Calculated properties

compound  symmetry  functional  Debye average elastic wave velocity (v_m) [km/s]  maximum speed of sound in any direction [km/s]  slowest speed of sound in any crystal direction [km/s]  Z_ac (polycrystalline) [MRayl]  κ_min (Cahill, 300 K) [W/(m K)]
CaTe3O8  C2/c, monoclinic  r2SCAN meta-GGA  3.07  6.76  2.21  26.8  0.93
scheelite-type sodium pertechnetate  -  r2SCAN meta-GGA  2.33  3.89  1.94  14.3  0.73